Simulation summary

| compound | space group | method | result |
|---|---|---|---|
| B4CrLa | Pbam | r2SCAN | largest atomic moment 1.89 μB; magnetisation 0.00 T; size of the spin polarisation at Fermi level 0.00 %; lead of parallel spins over the best other order -270 meV per magnetic atom |
| yellow-phase RbSnI3 | Pnma | r²SCAN+rVV10 | energy of formation -1.01 eV/atom |
| Ba3O6Y2 | Cmce | PBEsol | energy of formation -3.06 eV/atom |
| ThSiC2 | I-42d | r2SCAN | bulk modulus 167 GPa |